| Formula | Symmetry | Theory | Result |
|---|---|---|---|
| PbCoSiO4 | P2_1 | r2SCAN+U | MFP above which phonons contribute half of κL at 300 K from the Boltzmann transport equation with r²SCAN+U 21.2 nm; four-phonon contribution to the total scattering rate of heat-carrying phonons at 300 K (BTE, r2SCAN+U) 25.4 % |
| Fe4O3F5 | Cmcm | r2SCAN+U | MFP above which phonons contribute half of κL at 300 K from the Boltzmann transport equation with r²SCAN+U 19.0 nm; four-phonon contribution to the total scattering rate of heat-carrying phonons at 300 K (BTE, r2SCAN+U) 8.5 % |
| Cu2NiO3 | Pmmn | r2SCAN+U | MFP above which phonons contribute half of κL at 300 K from the Boltzmann transport equation with r²SCAN+U 107.4 nm; four-phonon contribution to the total scattering rate of heat-carrying phonons at 300 K (BTE, r2SCAN+U) 6.9 %; increase in κL for isotopically pure versus natural material at 300 K in r2SCAN+U 1.9 % |
| LuNiO3 perovskite | P2_1/c | r2SCAN+U | MFP above which phonons contribute half of κL at 300 K from the Boltzmann transport equation with r²SCAN+U 47.5 nm; four-phonon contribution to the total scattering rate of heat-carrying phonons at 300 K (BTE, r2SCAN+U) 7.0 % |
| MnSeO3 | Pnma | r2SCAN+U | MFP above which phonons contribute half of κL at 300 K from the Boltzmann transport equation with r²SCAN+U 11.6 nm; four-phonon contribution to the total scattering rate of heat-carrying phonons at 300 K (BTE, r2SCAN+U) 5.7 % |
| GdTiO3 | Pnma | r2SCAN+U | MFP above which phonons contribute half of κL at 300 K from the Boltzmann transport equation with r²SCAN+U 53.2 nm; four-phonon contribution to the total scattering rate of heat-carrying phonons at 300 K (BTE, r2SCAN+U) 5.6 % |
| FeNbO4 | C2/m | r2SCAN+U | MFP above which phonons contribute half of κL at 300 K from the Boltzmann transport equation with r²SCAN+U 48.8 nm; four-phonon contribution to the total scattering rate of heat-carrying phonons at 300 K (BTE, r2SCAN+U) 6.5 % |
| CrHfSbO6 | Pnc2 | r2SCAN+U | MFP above which phonons contribute half of κL at 300 K from the Boltzmann transport equation with r²SCAN+U 132.1 nm; four-phonon contribution to the total scattering rate of heat-carrying phonons at 300 K (BTE, r2SCAN+U) 2.1 % |